Calculated properties

When GdNiSi3 (Cmmm) (transition: Néel) is calculated with r²SCAN+U linear response, Monte Carlo, the linear-response Néel temperature TN is 32 K.